Computed values

trigonal LaIn2N3 (lanthanum indium nitride) (P-3m1), neutral interstitial nitrogen, calculated in a cell of 24 atoms by HSEsol → calculated energy separation between the highest filled and lowest empty states 0.000 eV
monoclinic SnGeSe2 (P2_1/m), nanosheet, 2-layer slab by GGA-PBEsol → calculated Eg (direct) 0.899 eV
sodium sulphate-III, neutral sodium vacancy (4-fold site), calculated in a cell of 28 atoms by r²SCAN → net spin magnetisation per cell 1 μ_B, maximum spin magnetic moment on a single atom 0.086 μ_B
rhombohedral InSbSTe2 (R3m), bismuth substitutional on tellurium (6-fold site), site fraction 1/14 by PBE+D3(BJ) → calculated energy separation between the highest filled and lowest empty states 0.000 eV
triclinic Sn6Ge3Si5 (P1), aluminum substitutional on tin (site 5 of 6), site fraction 1/12 by r²SCAN → substitution energy E_sub 0.01 eV
monoclinic Ga2Al2AsP3 (Pm) by GGA-PBEsol → enthalpy of formation -0.46 eV/atom
rhombohedral intermetallic Sr5Al9 (R-3m) by GGA-PBEsol (remark: doubtful: it includes the strain energy of another functional's geometry) → enthalpy of formation -0.27 eV/atom
Al3P2As (Imm2), (010) surface, 5.9 Å film by PW91 → ionisation energy 5.36 eV
M'-type lutetium tantalate by GGA-PBE → hole effective mass mh* harmonically averaged over directions 2.024 m_0
TiNbGe2 (Cmmm), (100) surface, 7.2 Å film by GGA-PBEsol → average DOS within approximately ±0.2 eV of the Fermi level 0.941 states/eV per atom
monoclinic InGa2AlSbAs3 (Cm) by GGA-PBE → cell volume per atom 26.6 Å³/atom
orthorhombic Sc2AlN3 (scandium aluminum nitride) (Immm), (001) surface plane, 18.3 Å thick film by PET-OMat-S (machine-learned potential) → surface formation energy 2.50 J/m^2
tetragonal MgZnF4 (magnesium zinc fluoride) (I4_1md) by GGA-PBEsol → enthalpy of formation -2.93 eV/atom
tetragonal Ba2FeTaO6 (barium iron tantalate) (P4/mmm), nitrogen substitutional on oxygen (next to 1 Ta), 4.17% N substitution by GGA-PBE → a-axis length 4.030 Å, c 8.477 Å, mean separation between the doped site and its nearest neighbour (NN) 1.808 Å, relative change in volume per atom 0.073 %
orthorhombic HfPdSi (hafnium palladium silicide) (Pnma), (010) surface plane, 3.9 Å thick film by GGA-PBEsol → average nearest-neighbor distance ⟨dNN⟩ 2.542 Å, slab thickness d between the centres of the outermost atoms 2.512 Å, minimum interatomic distance 2.478 Å
TaNbC2 (C2/m) by r²SCAN → a-axis length 10.49 Å, b-axis lattice constant 3.163 Å, c 5.485 Å, crystal density 11.04 g cm⁻³, average nearest-neighbor distance ⟨dNN⟩ 2.229 Å, β (conventional cell) 100.0 deg
MgZnO2 (P-6m2) by GGA-PBEsol → cell volume per atom 11.2 Å³/atom
monoclinic intermetallic PdNi (C2/m), (100) surface plane, 8.7 Å thick film by GGA-PBE → average DOS within approximately ±0.2 eV of the Fermi level 1.668 states/eV per atom, near-EF spin polarization -80.10 %, maximum spin magnetic moment on a single atom 0.924 μ_B
tetragonal Fe2SSe (P4mm), nanosheet, 4-layer slab by GGA-PBEsol (remark: doubtful) → average DOS within approximately ±0.2 eV of the Fermi level 0.629 states/eV per atom
cubic Pb4TeSe3 (Pm-3m) by LDA → ΔE_mix vs. Fm-3m PbSe and Fm-3m PbTe 27.81 meV/atom
GeSiO4 (P-421m), (100) surface, 8.5 Å film by PBE0@PBE → ionisation energy 10.19 eV
trigonal In2Ga9GeAs12 (P3m1), two solute atoms far from each other by r²SCAN → binding energy Eb of the defect pair (negative for attraction) -0.005 eV
hexagonal intermetallic MoAl5 (P6_322), zinc substitutional on aluminum (site 1 of 3), site fraction 1/30 by GGA-PBEsol → substitution energy E_sub 0.31 eV
cubic intermetallic Li2RhGa (F-43m), gold substitutional on rhodium, site fraction 1/8 by PET-OMat-S (machine-learned potential) → substitution energy E_sub -0.13 eV